DFT results

crystal, symmetry, case, method, remark, result
a-InGaZnO (In:Ga:Zn = 1:2:1), -, "O atom (bonded to 2 In and 1 Zn; 3.05 Å from the defect) at an O vacancy (charge +2; the missing O was bonded to 1 Ga and 3 Zn; nearest metals Zn at 2.2 Å, Zn at 2.4 Å, Ga at 2.7 Å, Zn at 2.9 Å and In at 3.5 Å)", HSE06 on r2SCAN geometries, such values missed their lab check; a learned potential made the glass, electric quadrupole coupling constant C_Q of the O-17 nucleus 5.89 MHz
surface dissociation step TiNI2* + * → TiNI* + I* on N/Ti-terminated TiN(100), -, -, rev-vdW-DF2, the saddle has no imaginary mode on a rigid slab, breaking Ti-I bond distance at the TS 4.55 Å; net adsorbate charge at the transition state from Bader analysis -0.85 e; ZPE difference between transition state and initial state -0.01 eV
pristine W(100), -, "one impact of a neutral 15 eV He atom, normally incident, aimed 0.77 Å from a top-layer W atom and 1.23 Å from one 1.5 Å deep, substrate temperature 0 K, depths relative to the highest substrate atom, negative above it", r2SCAN molecular dynamics, "one trajectory, not a mean", kinetic energy carried by the projectile 16.9 fs into the trajectory 11.79 eV; kinetic energy carried by the projectile 22.3 fs into the trajectory 10.31 eV; kinetic energy carried by the projectile 28 fs into the trajectory 13.75 eV; kinetic energy carried by the projectile 30.5 fs into the trajectory 13.99 eV; kinetic energy carried by the projectile 35.5 fs into the trajectory 14.12 eV
(110) surface of molybdenum with a 2×1 superstructure of oxygen in threefold hollows at half-monolayer coverage, -, "O atom (bonded to Mo, and to 2 Mo of the surface) of intact adsorbed MoO2Cl2, at a coverage of 0.89/nm²", r2SCAN ΔSCF on r2SCAN+rVV10 geometries, "not checked against measurements; partly dissociated, with a bond stretched by over 18%", "O 1s BE shift (after adding the work function of the surface without adsorbates, reference: O attached to Mo in MoO2Cl2 vapor) -2.62 eV; ΔBE_initial(O 1s) vs. O bonded to Mo in MoO2Cl2(g), with Φ of the adsorbate-free surface added 0.30 eV; screening term in ΔE_B(O 1s) relative to Mo-bound O in MoO2Cl2(g), with the adsorbate-free work function φ added to the Fermi-referenced E_B -2.92 eV"
gas-phase silylation reaction TaI5 + SiH4 → Ta(SiH3)I4 + HI, -, -, transition-state theory with Eckart tunneling on r2SCAN-D4//ωB97X-D3(BJ), not checked against measurements, log₁₀ of the rate coefficient in cm³ molecule⁻¹ s⁻¹ at 100 °C in the high-pressure limit -28.7; log₁₀ of the rate coefficient in cm³ molecule⁻¹ s⁻¹ at 200 °C in the high-pressure limit -25.4; log₁₀ of the rate coefficient in cm³ molecule⁻¹ s⁻¹ at 300 °C in the high-pressure limit -23.2; log₁₀ of the rate coefficient in cm³ molecule⁻¹ s⁻¹ at 400 °C in the high-pressure limit -21.6
N vacancy in the near-interface region of Si3N4 on polar-face GaN, -, "depth 1.4 Å in a-Si3N4 from interface 2 with the N face (000-1) of GaN, site with 3 Si neighbours", TASK, one site in one model; shallow levels aren't counted, stable charge state q at E_F = E_V (GaN) 1 e; most stable defect charge when the Fermi energy is at the bottom of the GaN conduction band -1 e
amorphous InGaZnO4 of low density (5.24 g/cm³), -, "O atom (of a hydroxyl; neighbours Zn at 2.03 Å (which has 5 O), In at 2.14 Å (3 O); H at 0.977 Å; 0.98 Å from the defect) at interstitial H (charge -1; as a hydroxyl; nearest metals Zn at 2.5 Å, Ga at 2.5 Å, In at 2.6 Å, In at 2.7 Å and Zn at 3.0 Å)", LAK ΔSCF on r2SCAN geometries, "a learned potential made the glass; metals trap two of the electrons, and in HSE06 such forms are almost never as stable as charge +1; includes a lasting rearrangement of the glass; without the cell's charged background, about 0.2 eV higher per unit of positive charge", O 1s core-level binding energy shift relative to the O average in the defect-free film 0.91 eV
gaseous AsCl2(NEtMe), -, -, PBE0-D3(BJ), -, "min. d(As-Cl) (central atom–ligand) 2.180 Å; longest As-Cl bond length, centre to ligand 2.225 Å; As-L bond length (L bound through N) 1.804 Å; intrinsic atomic orbital charge on the central As 0.85 e; Bader charge of the central As atom 1.42 e"
gaseous tantalum pentafluoride (TaF5), -, "F atom (bonded to Ta; F-Ta 1.88 Å; one of 2 alike), isolated-molecule calculation", PBEsol ΔSCF on r2SCAN+rVV10 geometries, "its lab check passed, but lacked some of these elements", "F 1s binding energy (referenced to the vacuum level, calibrated to one measured line) 692.55 eV; F 1s core-level shift with respect to H-bound F in gaseous HF -1.76 eV"
Rh2CaGe2, "I4/mmm, #139", "single-crystalline, specularity parameter p = 0, average over crystal orientations", RPBE + a Boltzmann size-effect model, not checked against measurements; its bulk resistivity comes from a calculation that missed its lab check, resistivity at 295 K for a film thickness of 5 nm 34.0 μΩ-cm; resistivity at 295 K for a film thickness of 10 nm 25.2 μΩ-cm; resistivity at 295 K for a film thickness of 20 nm 20.4 μΩ-cm; resistivity at 295 K for a film thickness of 50 nm 17.5 μΩ-cm
amorphous HfO2 with 6.7 OH per nm², -, "reaction O-H* + Hf(OtBu)4 → O-Hf(OtBu)3* + tBuOH (Hf(OtBu)4 = tetrakis(tert-butoxo)hafnium) at a full inhibitor layer of aniline (bound by aniline + OH* → C6H6N* + H2O; 4.2 per nm²), 1.19 nm² cell", optB88-vdW//r2SCAN+rVV10, "not checked against measurements; a surface atom is drawn up, over an unknown barrier; one patch of a glass that a learned potential made", ΔE_rxn (separated reactants → adsorbed products) 0.59 eV
alpha-quartz SiO2, "P3221, #154", "Si vacancy defect (VSi), charge -1, spin 1/2, about C1 symmetry, nucleus: Si with 4 O at 1.61 to 1.64 Å, 3.68 Å from the atom with the most spin", r2SCAN on HSE06 geometries, this charge is never the stable one, spin-up minus spin-down electron count in the atom's Voronoi cell 0.002 electrons
IrAl, Pm-3m, "antisite disorder, long-range order parameter 0.00, where 1 is ordered and 0 random", DFT-PBEsol, "the lattice partly rebuilt itself on relaxing; a cell changed shape, which a film might not allow", density 12.6 g cm⁻³; relative volume difference from the pristine crystal with the same number of sites (uncertain by 0.5 percentage points or more) 7.8 %
decomposition of surface-bound CHCCHCHCCH to surface-bound CHCCHCHCC and hydrogen adatom on Ru(10-11), -, -, harmonic transition-state theory on RPBE//rev-vdW-DF2, -, "log10 of the forward rate constant in s⁻¹ at 200 °C 7.1; log10 of the forward rate constant in s⁻¹ at 300 °C 8.1; log10 of the forward rate constant in s⁻¹ at 400 °C 8.8; 300 °C reverse rate constant per site at unit coverages, log10(k/s⁻¹) 5.2; log10 of the reaction probability per incident gas molecule at 300 °C 0.0"
the gas-phase reaction GeH3(OMe) → GeH2 + MeOH, -, -, PBE0-D3(BJ), not checked against measurements, "298 K reaction enthalpy 173.0 kJ/mol; reaction entropy ΔS_r (298 K, 1 bar) 151 J/(mol K)"
(2×1)-reconstructed Si(100) carrying one H on every dimer atom, -, "etch step (*Si)2(*SiH)SiF + HF(g) + HF(g) → (*Si)2SiF2 + *SiH2 + HF(g) (HF breaking the Si-Si dimer bond, with a second HF as the proton's relay), 1.18 nm² surface cell", r2SCAN+rVV10, this method missed its lab check on barriers, barrier height measured from the adsorbed state 1.37 eV; TS energy relative to separated reactants 0.64 eV
C14 Laves phase Cu3Mg2Si, -, "(0001) single crystal, in-plane transport perpendicular to [11-20], fully diffuse surface scattering (p = 0)", r2SCAN + a Boltzmann size-effect model, not checked against measurements; its bulk resistivity comes from a calculation that missed its lab check, resistivity at 295 K for a film thickness of 5 nm 22.0 μΩ-cm; resistivity at 295 K for a film thickness of 10 nm 16.8 μΩ-cm; resistivity at 295 K for a film thickness of 20 nm 13.7 μΩ-cm
BaSi2, "P6/mmm, #191", crystal structure from r2SCAN, DFT-HSE06, the lattice has imaginary phonons at 295 K in one or more functionals, "ρ₀λ product along a (constant mean free path approximation) 9.72 ×10⁻¹⁶ Ω m²; resistivity–mean free path product for transport along c, constant-λ approximation 33.6 ×10⁻¹⁶ Ω m²; ρ×λ figure of merit (constant mean free path, from the isotropic average of the conductivity tensor) 12.7 ×10⁻¹⁶ Ω m²"
NiZrSb, "Pnma, #62", "r²SCAN geometry, b < a < c setting", LAK + Boltzmann transport with a constant mean free path, not checked against measurements, "orbital contribution to the transverse MR ratio (3-axis avg., B·λ = 100 T·nm) 1.4 %; orbital contribution to the transverse MR ratio (3-axis avg., B·λ = 1000 T·nm) 41 %; longitudinal orbital magnetoresistance Δρ/ρ at Bℓ = 100 T nm, averaged over three axes 0.81 %; longitudinal orbital magnetoresistance Δρ/ρ at Bℓ = 1000 T nm, averaged over three axes 23 %"
Al_4/θ-TaN(0001) with 1 ML NH occupying the next N sites, -, "lowest-energy structure found, unreacted with the surface", r2SCAN+rVV10, this method missed its lab check; rests on an intact structure that is metastable against reacting with the surface; the program warned about an electronic state; the slab's magnetism may be an artefact; an idealized termination, "binding energy per atom relative to isolated adatoms (positive = bound) -0.60 eV; reaction energy for cluster(N) → cluster(N−1) + isolated adatom, all adsorbed -0.55 eV; excess energy per atom relative to the bulk metal 0.33 eV; per-atom atomization energy of the supported cluster, to free atoms and the bare surface 3.41 eV; splitting energy into 2-atom + 2-atom adsorbed clusters -0.96 eV"
in-plane P_Se + V_Se pair in a suspended 2H-WSe2 monolayer, -, -, dielectric-dependent range-separated hybrid r2SCAN, a charge is only barely stable, favoured charge state q for E_F in the middle of the gap -1 e; maximum stable charge state 1 e; q_min (stable charge states) -1 e
OH⁻ attack on cluster-modeled low-k organosilicate (SiF3-CH3) in water with Si-C bond rupture, -, "6 additional explicit water molecules, 1 M etchant, associative mechanism", ωB97M-V/SMD//B3LYP-D4, this method missed its lab check; the change with temperature is unreliable, "overall free-energy barrier ΔG‡ (80 °C, largest climb from the reactants or any earlier minimum) 139.7 kJ/mol; log₁₀(k_TST/s⁻¹) per bond (80 °C, [etchant] = 1 M) -7.8"
bixbyite In2O3, "Ia-3, #206", N-on-O substitution (NO), DFT-HSE06, not checked against measurements, emission linewidth at 300 K for hole capture by the -1 charge state 0.57 eV
4H-SiC, -, "As-on-Si substitution (AsSi), lowest-energy structure taken separately for each charge", DFT-r2SCAN, not checked against measurements, "minimum principal component of the elastic dipole tensor, charge state +1, Fermi level at the valence band maximum (positive for expansion) 0.3 eV; middle principal elastic dipole moment at charge +1, Fermi level at VBM (sign convention: positive expands the crystal) 4.4 eV; highest principal component of the elastic dipole tensor, P_max (charge state +1, Fermi level at the valence band maximum, positive for expansion of the host) 4.4 eV"
a-InGaZnO (In:Ga:Zn = 2:1:1), -, "O atom (bonded to 2 In and 1 Ga; 3.18 Å from the defect) at an O vacancy holding one H (charge +1; as H on metal; the missing O was bonded to 2 In and 2 Zn; nearest metals Zn at 1.8 Å, Zn at 2.0 Å, In at 2.3 Å, In at 2.6 Å and Ga at 3.4 Å)", DFT-r2SCAN, such values missed their lab check; a learned potential made the glass, electric quadrupole coupling constant C_Q of the O-17 nucleus 5.48 MHz; EFG tensor asymmetry 0.09
reaction IrH(CO)4(g) + 9/4 O2(g) → Ir(s) + 4 CO2(g) + 1/2 H2O(g), -, -, ωB97M(2) with measured sublimation enthalpies, the same calculation in ωB97M-V missed its lab check, reaction enthalpy ΔH at T = 298 K -10.56 eV
wurtzite AlN with Er on 41.7% of the cation sites, -, "stress-free, one quasi-random Al28Er20N48 cell, single domain", DFT-PBEsol, the same calculation in r2SCAN+rVV10 missed its lab check, "d33 piezoelectric coefficient 28.3 pm/V; d31 piezoelectric coefficient -11.7 pm/V; d15 piezoelectric coefficient -4.8 pm/V; d33,f piezo coefficient of a clamped thin film (c-axis direction) 12.57 pm/V"
first transition state in the aqueous cleavage of the Si-N bond of Si(NH2)3-NH2 (a cluster model of silicon nitride) by HF with H3PO4, -, "3 further explicit waters, etchant at 1 mol/L, its parts already together, associative path; at this point: Si-F forms", B3LYP-D4/C-PCM, -, interatomic distance r(Si-N) for the bond to the departing group 1.833 Å; absolute value of the imaginary frequency 142 cm^-1; length of the forming Si–F bond 2.398 Å; angle between the incoming and leaving groups at the reaction center 73 °
WSi2, "I4/mmm, #139", "free-standing 0.68 nm thick (110) film, 3-atomic-layer slab, ordered F adsorption on the top side at a coverage of 5.6 × 10¹⁴ atoms/cm²", PBEsol on rescaled r2SCAN geometries, -, max. site magnetic moment 0.18 Bohr magnetons; minimum local magnetic moment (negative if antiparallel to the largest) 0.00 Bohr magnetons; net total of the atom-resolved magnetic moments (10-atom cell) 0.31 Bohr magnetons
gas-phase reaction W(NtBu)2(NMe2)2 + SiH4 → W(NtBu)2H(NMe2) + SiH3(NMe2), -, -, ωB97M-V//PBE0-D3(BJ), not checked against measurements; a lower saddle may have been missed, "one-step activation enthalpy at 298 K relative to the separated reactants 51.0 kJ/mol; activation Gibbs energy ΔG‡ at 298 K and 1 bar for a single step, with separated reactants as the zero of energy 105 kJ/mol; activation Gibbs energy ΔG‡ at 500 K and 1 bar for a single step, with separated reactants as the zero of energy 141 kJ/mol; activation Gibbs energy ΔG‡ at 700 K and 1 bar for a single step, with separated reactants as the zero of energy 177 kJ/mol"
2H-AlN, -, "interstitial C (C(i)), q = +2", DFT-HSE06, "from a small supercell, whose images affect the defect strongly; rough, as a distortion around the defect is nearly unstable", on-site IFC of C (softest axis) 3.6 eV/Å²; on-site IFC of C (intermediate axis) 4.6 eV/Å²; on-site force constant of C along the stiffest direction 129 eV/Å²
"Ru–I pair (neutral atoms, isolated)", -, "state: lowest found, energy reference: free atoms", scalar-relativistic Hartree-Fock, not checked against measurements, E_int at R = 2.4 Å -1.258 eV